clean Ru(0001) surface, reaction [C4H7O]* + Hf(MeCp)2Me(OMe) → Me* + [C4H7O]Hf(MeCp)2(OMe)* (Hf(MeCp)2Me(OMe) = methoxo(methyl)bis(methylcyclopentadienyl)hafnium) at a full inhibitor layer of butanal (bound by butanal → C4H7O* + ½ H2; 3.8 per nm²), in-plane cell area 1.57 nm² | rev-vdW-DF2//r2SCAN+rVV10 (remark: not checked against measurements; a product has no bond to the surface, and might desorb) | reaction energy (from the separated reactants to the adsorbed products) -0.83 eV
cyclo[CCH(O)CHCHCHCH]* + O* → cyclo[CCH(O)CCHCHCH]* + OH* on Mo(111) | r2SCAN+rVV10//rev-vdW-DF2 (remark: not checked against measurements) | reaction energy (each species adsorbed separately) 0.47 eV